PBEsol on HSE06 geometries gives the point defect N_O in cubic In₂O₃ (charge +2, spin 1/2, about C1 symmetry, nucleus: In with 5 O at 2.11 to 2.23 Å and 1 N at 2.32 Å, 2.32 Å from the atom with the most spin) (remark: the isotropic part lacks core polarization) a ¹¹⁵In isotropic hyperfine constant of -94.3 MHz and a ¹¹⁵In anisotropic HF coupling A_aniso (A∥ = A_iso + 2A_aniso) of 2.65 MHz.